First-principles data

Compound; Case; Method; Remark; Core-level Zn 2p3/2 binding energy (from the vacuum level of the adsorbate-free surface, calibrated to one measured line) [eV]
adsorbate-free wurtzite-type ZnO(101̄0); "surface Zn atom (bonded to 3 O, and to Cl of the adsorbate; 0.2 Å below the adsorbate-free surface's top heavy atom; one of 2 alike) beside reacted BCl3 (split into BCl2 (on O and Zn) and Cl (on Zn)), coverage 0.75 per nm²"; HSE06 ΔSCF on r2SCAN+rVV10 geometries; "its lab check passed, but had no case like this; its calibration, in a metal, may not carry over; other products may be lower"; 1026.87